Simulation summary

Crystal & Space group & Case & Functional & Remark & Result \\
\hline
GaTi₆As & P6̄m2 & - & PBEsol & - & D(E) averaged from about 0.2 eV below to about 0.2 eV above EF 0.898 states/eV per atom \\
ordered Sn₀.₂₅Ge₀.₇₅ & R3m & +2% strain along [0001], no Poisson relaxation & PBE & - & D(E) averaged from about 0.2 eV below to about 0.2 eV above EF 0.092 states/eV per atom; strain energy 3.502 meV atom⁻¹; uniaxial tensile stress (negative in compression) 2.043 GPa \\
PbV₃ & P6₃/mmc & (0001)-plane biaxial strain: +1%, cell clamped out of plane & r²SCAN & - & D(E) averaged from about 0.2 eV below to about 0.2 eV above EF 1.151 states/eV per atom; strain energy 2.500 meV atom⁻¹; average of the two in-plane principal stresses (tension taken as positive) 2.668 GPa \\
Au₂Sc & I4/mmm & - & PBE & - & D(E) averaged from about 0.2 eV below to about 0.2 eV above EF 0.368 states/eV per atom; mean carrier speed at the Fermi energy 5.669 10⁵ m/s \\
Mg₂Th & Fd3̄m & - & r²SCAN & - & D(E) averaged from about 0.2 eV below to about 0.2 eV above EF 0.841 states/eV per atom; Voigt–Reuss–Hill shear modulus 20.16 GPa; E_VRH 53.51 GPa; elastic constant C11 86.34 GPa; elastic constant C12 34.09 GPa; elastic constant C44 16.94 GPa \\
RuZrSr₂O₆ & I4/m & (100)-plane biaxial strain: -2.4%, cell clamped out of plane & PBE & - & D(E) averaged from about 0.2 eV below to about 0.2 eV above EF 0.257 states/eV per atom; spin polarization P close to the Fermi level -98.14 %; maximum local spin moment 1.059 μB; average of the two in-plane principal stresses (tension taken as positive) -10.60 GPa \\
ZnPbSe₂ & R3̄m & -2.4% isotropic strain within the (0001) plane & PBEsol & doubtful & D(E) averaged from about 0.2 eV below to about 0.2 eV above EF 0.070 states/eV per atom \\
NiSrOTe & Cmcm & - & PBEsol & doubtful & D(E) averaged from about 0.2 eV below to about 0.2 eV above EF 0.430 states/eV per atom \\